Computed values

adsorption structure of HCOOH on bare, non-hydroxylated m-WO3(001) (coverage 0.92 per nm², intact) was studied in rev-vdW-DF2//r2SCAN+rVV10, where its adsorption energy (negative if bound) equals -1.08 eV. Within r2SCAN+rVV10//rev-vdW-DF2, TiCpCl3 adsorbed on N/Ti-terminated TiN(100) (remark: the same calculation in rev-vdW-DF2 missed its lab check) is found to have an adsorption energy E_ads (negative = bound) of -2.55 eV and a formation energy (reference phases: Ti(s), CH4(g), HCl(g), H2(g)) of -0.98 eV. Within ωB97M-V//r2SCAN+rVV10, CO2 on a Si(100)-(2×1) slab whose dimer atoms each carry one Cl (coverage 0.85 per nm², intact) (remark: not checked against measurements) is found to have an adsorption energy (negative if bound) of -0.15 eV. Within ωB97M-V//r2SCAN+rVV10, CH2F2 adsorbed on α-quartz SiO2(0001) with 9.7 geminal silanols per nm² (coverage 0.70 per nm², intact) (remark: the same calculation in r2SCAN+rVV10 missed its lab check) is found to have an adsorption energy (negative if bound) of -0.27 eV. Hf(NMe2)4 adsorbed on a free monolayer of WSe2 (coverage 0.66 per nm², intact) was studied in rev-vdW-DF2//r2SCAN+rVV10 (remark: not checked against measurements), where its adsorption energy (negative if bound) equals -0.64 eV. Within vdW-DF2, ZrCl4/W(110), clean surface (coverage 0.88 per nm², intact) (remark: the same calculation in r2SCAN+rVV10 missed its lab check; partly dissociated, with a bond stretched by over 18%) is found to have an adsorption energy (negative if bound) of -1.68 eV. Within rev-vdW-DF2, CH2CO adsorbed on Si-terminated IrSi(011) (axes b < a < c) (remark: this method missed its lab check) is found to have an adsorption energy E_ads (negative = bound) of -2.06 eV and a formation energy (gas-phase references: CH4, H2O, H2) of 1.80 eV. Within RPBE//rev-vdW-DF2, SiF2 on Ir(211) (remark: the same calculation in rev-vdW-DF2 missed its lab check) is found to have an adsorption energy E_ads (negative = bound) of -2.88 eV and a formation energy (gas-phase references: HF, SiH4, H2) of -3.76 eV. Within HSE06-D3//r2SCAN+rVV10, C2H4 adsorbed on hydroxylated monoclinic ZrO2(-111), with 4.5 bridging OH per nm² (coverage 0.75 per nm², intact) (remark: not checked against measurements) is found to have an adsorption energy (negative if bound) of -0.62 eV. Within rev-vdW-DF2//r2SCAN+rVV10, octafluorocyclobutane adsorbed on 4H-SiC(0001), with one OH on each top Si atom (coverage 1.02 per nm², intact) (remark: not checked against measurements; an idealized termination) is found to have an adsorption energy (negative if bound) of -0.26 eV. MoO2Cl2 on the 0.5 ML threefold-O (2×1) precovered Mo(110) surface (coverage 0.89 per nm², intact) was studied in r2SCAN+rVV10 (remark: not checked against measurements; partly dissociated, with a bond stretched by over 18%), where its adsorption energy (negative if bound) equals -2.54 eV. Within r2SCAN+rVV10, SiMe3(NEt2) adsorbed on β-Si3N4(0001) with 6.0 F and 6.0 NH per nm² (coverage 0.67 per nm², intact) (remark: not checked against measurements) is found to have an adsorption energy (negative if bound) of -0.59 eV. Within r2SCAN+rVV10//rev-vdW-DF2, SiCl2 adsorbed on C54-TiSi2(111) with Si termination (remark: the same calculation in rev-vdW-DF2 missed its lab check) is found to have an adsorption energy E_ads (negative = bound) of -2.21 eV and a formation energy (gas-phase references: HCl, SiH4, H2) of -2.13 eV. OH adsorbed on bare rutile SnO2(110) (coverage 0.78 per nm², intact) was studied in HSE06-D3//r2SCAN+rVV10 (remark: not checked against measurements; depends on the slab's thickness), where its adsorption energy (negative if bound) equals -1.42 eV. AsH3 on a Ge(100)-(2×1) slab whose dimer atoms each carry one Cl (coverage 0.78 per nm², intact) was studied in r2SCAN+rVV10 (remark: not checked against measurements), where its adsorption energy (negative if bound) equals -0.16 eV. Within ωB97M-V//r2SCAN+rVV10, GaEt3 adsorbed on AlN(0001), with NH2 on three in four of the top Al atoms and NH3 on the rest (coverage 1.00 per nm², intact) (remark: not checked against measurements; the slab has an unscreened polarization field) is found to have an adsorption energy (negative if bound) of -0.99 eV. Within vdW-DF2, N2 adsorbate on the unpassivated Ta-terminated θ-TaN(0001) surface (coverage 1.12 per nm², intact) (remark: the same calculation in r2SCAN+rVV10 missed its lab check; the surface is metastable, as it has a lower form) is found to have an adsorption energy (negative if bound) of -1.89 eV. Within r2SCAN+rVV10, Al(NMe2)3 adsorbed on fluorinated α-Al2O3(0001), with 15.3 bridging F per nm² (coverage 0.73 per nm², intact) (remark: not checked against measurements; counts from the monomer, though the vapour can be largely dimers) is found to have an adsorption energy (negative if bound) of -0.62 eV. SiClI3 adsorbate on Si-terminated RhSi(011) with the MnP structure (lattice axes b < a < c) was studied in rev-vdW-DF2 (remark: this method missed its lab check; some starts fell apart, so it may be short-lived), where its adsorption energy E_ads (negative = bound) equals -0.95 eV and its formation energy with HCl(g), SiH4(g), HI(g) and H2(g) as reference species equals -3.71 eV. Within r2SCAN+rVV10, the H2S/β-Ga2O3(010) adsorption system, bare surface (coverage 0.73 per nm², intact) (remark: not checked against measurements; the surface is metastable, as it has a lower form; at best metastable, as a reacted form is lower in r2SCAN+rVV10) is found to have an adsorption energy (negative if bound) of -1.07 eV. AlHF2 on Ru(0001) was studied in RPBE//rev-vdW-DF2 (remark: the same calculation in rev-vdW-DF2 missed its lab check), where its adsorption energy E_ads (negative = bound) equals -1.78 eV and its formation energy, ΔE_form, using solid Al, HF gas and H2 gas as references equals -3.86 eV. EtCpH adsorbed on Ni/Si-terminated NiSi(010) (axes b < a < c) (EtCpH: 1-ethylcyclopentadiene) was studied in RPBE//rev-vdW-DF2 (remark: the same calculation in rev-vdW-DF2 missed its lab check), where its adsorption energy E_ads (negative = bound) equals -0.87 eV and its formation energy referenced to gas-phase CH4 and H2 equals 7.07 eV. Within vdW-DF2, AlMe2Cl adsorbed on bare WC(0001), ending in W (coverage 1.14 per nm², intact) (remark: the same calculation in r2SCAN+rVV10 missed its lab check; counts from the monomer, though the vapour can be largely dimers; at best metastable, as a reacted form is lower in r2SCAN+rVV10) is found to have an adsorption energy (negative if bound) of -1.20 eV. tBuCOOH adsorbed on amorphous Si2N2O with 1.7 NH2, 3.4 OH and 3.4 NH per nm² (coverage 0.85 per nm², intact) was studied in r2SCAN+rVV10 (remark: not checked against measurements; one small patch, and a learned potential made the glass; the surface is metastable, as it has a lower form), where its adsorption energy (negative if bound) equals -1.15 eV. MoF6 adsorbed on chlorinated monoclinic HfO2(-111), with 2.3 terminal Cl and 6.9 bridging Cl per nm² (coverage 0.76 per nm², intact) was studied in RPA+rSE@PBEsol//r2SCAN+rVV10 (remark: not checked against measurements), where its adsorption energy (negative if bound) equals -0.33 eV. AlI adsorbed on the Al-terminated Al3Ti(110) surface was studied in RPBE//rev-vdW-DF2 (remark: the same calculation in rev-vdW-DF2 missed its lab check), where its adsorption energy E_ads (negative = bound) equals -1.85 eV and its formation energy, ΔE_form, using solid Al, HI gas and H2 gas as references equals -1.44 eV. Within rev-vdW-DF2//r2SCAN+rVV10, SiH4/GaN(10-10)-(NH2,H) with one NH2 on every top Ga and one H on every top N (coverage 1.01 per nm², intact) (remark: not checked against measurements) is found to have an adsorption energy (negative if bound) of -0.22 eV. Within vdW-DF2, atomic Cl adsorbed on bare Re(0001) (coverage 0.95 per nm²) (remark: the same calculation in r2SCAN+rVV10 missed its lab check) is found to have an adsorption energy (negative if bound) of -3.29 eV and a binding energy relative to ½ Cl2 (negative = more stable than ½ Cl2) of -2.16 eV. SiH3N(CH3)2 adsorbed on Si-terminated NiSi2(111) was studied in r2SCAN+rVV10//rev-vdW-DF2 (remark: the same calculation in rev-vdW-DF2 missed its lab check), where its adsorption energy E_ads (negative = bound) equals -1.06 eV and its formation energy with CH4(g), NH3(g), SiH4(g) and H2(g) as reference species equals 0.80 eV. AlMe3 adsorbed on bare hexagonal La2O3(0001) (coverage 0.83 per nm², intact) was studied in ωB97M-V//r2SCAN+rVV10 (remark: not checked against measurements; counts from the monomer, though the vapour can be largely dimers), where its adsorption energy (negative if bound) equals -2.56 eV. Within RPBE//rev-vdW-DF2, N(CH3)3 adsorbed on CoAl(110) exposing both Al and Co atoms (remark: the same calculation in rev-vdW-DF2 missed its lab check) is found to have an adsorption energy E_ads (negative = bound) of -0.07 eV and a formation energy (gas-phase references: CH4, NH3, H2) of 3.09 eV. AlMeCl2 adsorbed on bare RuAl(110) (coverage 1.00 per nm², intact) was studied in vdW-DF2 (remark: the same calculation in r2SCAN+rVV10 missed its lab check; counts from the monomer, though the vapour can be largely dimers; at best metastable, as a reacted form is lower in r2SCAN+rVV10), where its adsorption energy (negative if bound) equals -1.31 eV.